Simulation summary

r2SCAN ΔSCF on r2SCAN+rVV10 geometries run on bare RuAl (110) substrate, surface Ru atom (bonded to 6 Al and 4 Ru, and to N and Si of the adsorbate; 0.2 Å above the adsorbate-free surface's top heavy atom; one of 2 alike) beside intact adsorbed SiH2(NMe2)2, areal coverage of 1.00 per square nanometer (remark: its lab check passed, but had no case like this; at best metastable, as a reacted form is lower) finished: Ru 3d5/2 core-level shift with respect to the substrate line = 0.36 eV, Ru 3d5/2 XPS shift due to initial-state effects, measured from the substrate's own peak = 0.43 eV, ΔBE_final(Ru 3d5/2) vs. substrate peak = -0.07 eV